formula  symmetry  functional  rms displacement along one axis at 298 K (Sc) [Å]  rms displacement along one axis at 298 K (Sb) [Å]  rms displacement along one axis at 298 K (Te) [Å]
Sc$_5$Sb$_4$Te  I4/m, no. 87  r2SCAN+rVV10  0.094  0.084  0.086